DFT results

Cd3ZnTe2Se2 (space group Cmm2) by Stillinger-Weber (force field) => volume per atom 29.3 Å³/atom
SnGeO4 (space group Cmmm), (010) surface, 16.4 Å film by HSE06@PBE => ionization potential (IP) 8.65 eV
GaAlSe3 (space group Cc) by HSE06 => calculated band gap E$_g$ 2.49 eV
Fe3Ru (space group Pm-3m) by PET-OMat-S (machine-learned potential) => G$_{Hill}$ 105.9 GPa, Young's modulus (Voigt–Reuss–Hill average) 243.7 GPa, ω$_{max}$(Γ) of the simulation cell 214.3 cm-1, enthalpy of mixing ΔH$_{mix}$ with respect to pure Fm$\bar{3}$m ruthenium and Fm$\bar{3}$m iron 31.18 meV atom⁻¹, Poisson's ratio (Voigt–Reuss–Hill average) 0.150, longitudinal wave speed c$_L$ in a polycrystal 5.125 km/s
O1-NiO2 (space group P-3m1), sheet, 2 layers by PBE+D2 => electron affinity (EA) 6.99 eV
Ti$_5$ZrN$_6$ (space group C2/m) by PBEsol => closest atom–atom distance 2.046 Å
ordered WSe$_{0.5}$Te$_{1.5}$ (space group Pm) by vdW-DF-cx (remark: doubtful: it includes the strain energy of another functional's geometry) => enthalpy of formation -0.16 eV per atom
hexagonal CdS, V$_{\mathrm{S}}^{×}$, 36-atom cell, S-rich by PBE => defect formation enthalpy ΔH$_f$ 2.60 eV
AlAuC$_2$N$_4$ (space group C2/m), V$_{\mathrm{N}}^{×}$ (site 1 of 2), 24-atom cell by LDA (remark: doubtful) => total spin moment m$_s$ of the cell 0.006 Bohr magnetons, largest single-site spin moment (m$_{max}$) 0.002 Bohr magnetons
GaNi$_2$Mg (space group Fm$\bar{3}$m), Mn$_{\mathrm{Mg}}$, 1 in 8 by r2SCAN => electronic density of states near the Fermi level (within about 0.4 eV) 0.517 states/eV per atom, spin polarization near E$_F$ -19.29 %, total spin moment m$_s$ of the cell 6.91 Bohr magnetons, largest single-site spin moment (m$_{max}$) 3.711 Bohr magnetons
TaNbC2 (space group P4/mmm), (110) surface, 4.5 Å film by PBE+SOC => WF 3.33 eV
CuCo(001) surface (space group P2/m), 6.1 Å film by PBEsol => WF 5.02 eV